Simulation summary

Task: estimate the r²SCAN result for In$_{5}$FeZr$_{6}$ (#71).
Answer: formation energy -0.33 eV per atom

Q: What does r²SCAN give for CoAgK$_{2}$Cl$_{6}$ (#164)?
A: The average volume per atom is 26.5 Å³/atom.